Simulation summary

We ran PW91 on Ba2ZrPbO6 in P4/mmm (+3% uniaxial strain along [001]) and found that its atomic volume is 16.2 Å³/atom.